Calculated properties

crystal & space group & system & functional & remark & result \\
\hline
orthorhombic intermetallic AuCu$_2$Al & #47 & (110) face, 8.8 Å thick & PBEsol & - & E$_{surf}$ 1.10 J/m² \\
MgSiSb2 & Pna21 & (010) surface, 13.5 Å film & r2SCAN & doubtful: it includes the strain energy of another functional's geometry & E$_{surf}$ 0.47 J/m² \\
tetragonal ordered AlP$_{0.8}$As$_{0.2}$ & #82 & $\mathrm{Al_{i}}^{0}$ center, 40-site supercell & SCAN & - & computed largest energy gap near the Fermi level 1.686 eV; computed electronic gap between occupied and empty levels 0.000 eV \\
BaAu5 & P6/mmm & - & PBEsol & doubtful & DOS within ~0.4 eV of E$_F$ 0.354 states/eV per atom \\